r2SCAN+rVV10 predicts that Mg$_{4}$S$_{5}$O$_{18}$ in P2$_{1}$/m, #11 has a mean atomic volume of 11.4 Å^3/atom.
PBE predicts that AlBe$_{3}$Ti$_{3}$ in Cmcm, #63 has a mean atomic volume of 13.4 Å^3/atom.
r2SCAN+U predicts that Fe$_{2}$Li$_{5}$O$_{7}$ in P$\bar{1}$, #2 has a mean atomic volume of 8.3 Å^3/atom.
r2SCAN+rVV10 predicts that CsYCoSe3 in Cmcm has a mean atomic volume of 29.2 Å^3/atom.